DFT results

r²SCAN predicts that Co₂K₂O₅Rb₄ in C2/m has a largest single-site spin moment (m_max) of 2.460 μ_B. B3LYP gives MnO₈SnTa₂ in C2/m a largest single-site spin moment (m_max) of 4.531 μ_B. GGA-PBE gives KCrAs2S7 in C2 (+0.8% biaxial strain in the (001) plane) a largest single-site spin moment (m_max) of 2.829 μ_B. TPSS gives AsBaNi₂P in P4mm (opposite spins on successive (110) layers) a largest single-site spin moment (m_max) of 0.143 μ_B. PBE+U predicts that CsCoCrF6 in C2/m has a largest single-site spin moment (m_max) of 2.930 μ_B. PBE+U gives BiMnO₅Pb in C2/m a largest single-site spin moment (m_max) of 1.980 μ_B. r²SCAN predicts that CoNa₂O₄Sn in C2/m ((001) in-plane biaxial strain of -2%) has a largest single-site spin moment (m_max) of 2.550 μ_B, an elastic strain energy of 6.865 meV/atom and an average in-plane normal stress (+ tensile, − compressive) of -5.015 GPa. GGA-PBE gives BCaCo₃V in P6/mmm a largest single-site spin moment (m_max) of 0.000 μ_B.